DFT results

Calculations on a CuInP2S6-type monolayer of CuInP2S6 (at -2% biaxial strain, relaxed from a polar start, dipole pointing up) with r²SCAN (remark: the same calculation in r2SCAN+rVV10 missed its lab check) yield a height of the mobile cation above the layer's middle of 1.394 Å.